DFT results

LaP2Sc (space group R-3m), (11-20)-oriented surface, film 11.9 angstroms in thickness | PBEsol | density of states within about 0.2 eV of the Fermi level 0.277 states/eV per atom
Br4CsF2RbV (space group I-4m2) | LDA+U | net moment 0.1 μB per atom
Ca2FN (space group Fd-3m), (001)-oriented surface, film 4.9 angstroms in thickness | HSE06 | calculated smallest direct gap 1.896 eV
Au2Pt (space group P-3m1) | EAM (force field) | volume 18 Å³ per atom
Ge2YZn2 (space group Cmcm), (001)-oriented surface, film 6.0 angstroms in thickness | HSE06 (remark: doubtful: it includes the strain energy of another functional's geometry) | surface energy 1.2 J/m²
Ag6As5Ba2 (space group I4/mmm), (101)-oriented surface, film 4.5 angstroms in thickness | BEEF-vdW | work function 3.1 eV
RuSi2Ta2 (space group C2/m) | r2SCAN | lattice constant a 8.567 Å | lattice constant b 8.567 Å | lattice constant c 4.073 Å
L12 Cu3Pt, Co_{Pt} center, 1 of 8 replaced | HSE12s | density of states within about 0.4 eV of the Fermi level 0.210 states/eV per atom | spin polarisation near the Fermi level -2.04 % | largest spin moment on one atom 2.028 μB